First-principles data

With r2SCAN+rVV10, we obtain for the reaction In-O-H* + SiMe3(NMe2) → In-O-SiMe3* + HNMe2 (next cycle's ligand exchange; following O-H* + InMe3 → O-InMe2* + CH4 and then O-InMe2* + H2O → O-InMe(OH)* + CH4 and then O-InMe(OH)* + H2O → O-In(OH)2* + CH4; the grafted In is bonded to one O and one OH of the surface) on α-cristobalite SiO₂(101) surface with 4.9 single silanol groups/nm² (computational cell spanning 1.63 nm^2) (remark: the saddle covers only a later part of the step; the starting surface has a lower form; charges from the smooth valence density) a Bader charge of the reacting Si atom at the transition state of 2.88 e and a Bader charge of the reacting N atom at the transition state of -1.34 e.